Simulation summary

r2SCAN+D3(BJ) run on HfZrSnS2Se4 (Cm, #8) finished: E_form = -1.3 eV per atom
LDA run on Pb6SnS7 (Immm, #71), As incorporated on the S sublattice (site 4 of 4), 1/14 substitution finished: ΔE_sub = 1.4 eV
rVV10 run on Li2ZnSi (P63/mmc, #194), (0001)-oriented surface, 8.1 Å slab finished: workfunction = 2.4 eV
vdW-DF-cx run on Heusler ZrCu2In (remark: doubtful: it includes the strain energy of another functional's geometry) finished: E_form = -0.2 eV per atom
r2SCAN+SOC run on LaPd6Bi (P4/mmm), Si substituting for Bi, 1 in 4 finished: density of states N(E) averaged over approximately EF ± 0.4 eV = 0.345 states/eV per atom
r2SCAN run on Y3Cu4Si4 (C2/m, #12), Zn incorporated on the Cu sublattice, 1/12 substitution finished: density of states N(E) averaged over approximately EF ± 0.4 eV = 0.194 states/eV per atom
r2SCAN run on Y2PTe (R3m, #160), Zr incorporated on the Y sublattice (3-fold site), 1/14 substitution finished: a = 4.063 Å, cell length c = 21.59 Å, average nearest-neighbor distance at the 3-coordinate dopant site = 2.641 Å, relative variation of the volume per atom = -1.382 %
HSE06 run on Ba2CaTaO6 (C2/m, #12), (0 1 0)-oriented surface, 11.9 Å slab finished: density of states N(E) averaged over approximately EF ± 0.2 eV = 0.616 states/eV per atom
PET-OMAD-S (machine-learned potential) run on Na2CdCl4 (Cmmm, #65) finished: G_Hill = 11.03 GPa, aggregate Young's modulus Y (VRH) = 27.40 GPa, Voigt-Reuss-Hill Poisson ratio ν_VRH = 0.242, vL (polycrystal) = 3.373 km/s, isotropic aggregate VS = 1.968 km/s, Debye temperature from elastic constants = 222.2 K
vdW-DF2 run on WFePd6 (P4/mmm, #123), neutral Pd-site vacancy (next to 4 Fe and 8 Pd), vs. pure elements, 32 atoms/cell (remark: doubtful: it includes the strain energy of another functional's geometry) finished: formation energy E_f = 0.5 eV
BEEF-vdW run on Ag4Cu (I4/mmm, #139), neutral Ag-site vacancy (next to 8 Ag and 4 Cu), Cu-rich limit, 25-atom supercell finished: formation energy E_f = 0.9 eV
N12 run on RbCo3O6, (010) film, about 13 Å thick (on the ordered crystal's own axes) finished: net magnetization = 0.3 μB per atom
PBEsol run on Cs3BP2 (C2/c, #15), (1 1 0)-oriented surface, 19.8 Å slab finished: surface energy γ = 0.2 J m⁻²
r2SCAN run on Sr2SnO2S2 (C2/m, #12), Se incorporated on the S sublattice, 1/8 substitution finished: a = 12.14 Å, unit-cell parameter b = 3.846 Å, cell length c = 7.061 Å, average nearest-neighbor distance at the 2-coordinate dopant site = 2.765 Å, relative variation of the volume per atom = 1.040 %
r2SCAN run on ordered Cs0.5K0.5S (Imm2, #44) finished: calculated bandgap = 2.1 eV
BEEF-vdW run on W3ReS4Se4 (Pmm2), P substituting for Se (site 2 of 2), 1 in 8 finished: density of states N(E) averaged over approximately EF ± 0.4 eV = 0.340 states/eV per atom, total spin magnetic moment of the cell = 0.002 μ_B, largest local spin magnetic moment μ_spin = 0.001 μ_B
HSE06 run on Ba2CdAsBi (Cmc21, #36), (1 0 0)-oriented surface, 4.7 Å slab finished: calculated bandgap = 1.2 eV
SCAN+rVV10 run on Mg4Pt2Ag5Pd (Cm, #8) (remark: doubtful: it includes the strain energy of another functional's geometry) finished: ΔH_mix relative to Mg2PtPd3 (Cmmm) and Mg2PtAg3 (Cmmm) = -6.173 meV atom⁻¹
PBEsol run on Ca5PdAg4 (P4/mmm), (101) surface, 14.1 Å film finished: density of states N(E) averaged over approximately EF ± 0.2 eV = 0.562 states/eV per atom
WC run on bismuth tetroxide (Pnna, #52), Sn incorporated on the Bi sublattice (site 1 of 2), 1/16 substitution (remark: doubtful: it includes the strain energy of another functional's geometry) finished: ΔE_sub = -0.3 eV
HSE12 run on NiAuIn4 (P4/mmm, #123), (1 0 1)-oriented surface, 14.6 Å slab finished: calculated bandgap = 0.0 eV
HISS run on Hf3Si2 (P4/mbm, #127), Be incorporated on the Si sublattice, 1/12 substitution finished: density of states N(E) averaged over approximately EF ± 0.4 eV = 0.499 states/eV per atom
r2SCAN+D3(BJ) run on Fr2RbSb (P63/mmc), (0001) surface, 18.0 Å film finished: surface energy γ = 0.2 J m⁻²
PBEsol run on Sr2ZnO3 (Immm, #71) finished: volume per atom = 15 Å3/atom
HSE06 run on Y2Al3Si2 (C2/m), (001) surface, 12.9 Å film finished: calculated bandgap = 0.0 eV
LDA run on Y8CP3S4 (R-3m) finished: density of states N(E) averaged over approximately EF ± 0.4 eV = 0.272 states/eV per atom
r2SCAN run on In4Ga4As3Sb5 (Pmm2, #25), Se incorporated on the As sublattice (site 3 of 3), 1/6 substitution finished: a = 4.402 Å, unit-cell parameter b = 4.394 Å, average nearest-neighbor distance at the 4-coordinate dopant site = 2.706 Å, relative variation of the volume per atom = 1.135 %
HSE06+D3 run on CoAsO4 (C2/m, #12), sheet, 2 layers thick finished: valence band maximum below the vacuum level = 9.5 eV
r2SCAN run on dinickel silicide (Fm-3m, #225), (1 1 1)-oriented surface, 12.1 Å slab finished: average nearest-neighbor distance = 2.252 Å, film thickness measured between the outermost atomic centers = 10.17 Å, shortest interatomic distance = 2.211 Å
TM run on Sc2RuIr (Fm-3m), (110) surface, 4.5 Å film finished: workfunction = 4.2 eV
PBEsol run on Ir7Ga (Fm-3m, #225), Al incorporated on the Ga sublattice, 1/4 substitution finished: ΔE_sub = -1.2 eV
LDA run on SrRhAs (P213, #198), (0 0 1)-oriented surface, 13.0 Å slab (remark: doubtful: it includes the strain energy of another functional's geometry) finished: surface energy γ = 1.1 J m⁻²